First-principles data

compound & space group & system & functional & remark & result \\
\hline
BaSnZnSb2 & #36 & P = 1 GPa & GGA-PBEsol & without LO-TO splitting & highest optical phonon frequency at Γ 158 cm-1 \\
Zr2TiCu & #131 & - & LDA & - & electronic density of states near the Fermi level (within about 0.2 eV) 1.348 states/eV per atom \\
TiMoN & #129 & - & PET-OMAD-S (machine-learned potential) & - & formation energy from the elements -1.22 eV atom⁻¹ \\
Ba2CoO3 & #71 & - & PBEsol+SOC & - & calculated bandgap energy 0.00 eV \\
LuInNb2O8 & Cm & - & r²SCAN & - & cell parameter a 13.24 Å; b-axis lattice constant 3.925 Å; c 7.019 Å; theoretical density 5.744 g cm⁻³; average nearest-neighbor distance ⟨d_NN⟩ 1.951 Å; lattice angle β of the conventional cell 106.9 degrees \\
Co2AgAl2 & Cm & - & HISS & - & calculated bandgap energy 0.00 eV \\
MgCd4O5 & #87 & - & SevenNet-0 (machine-learned potential) & - & bulk modulus B_0 136 GPa \\
PtPd6Au & #225 & - & optB86b-vdW & - & electronic density of states near the Fermi level (within about 0.2 eV) 1.670 states/eV per atom \\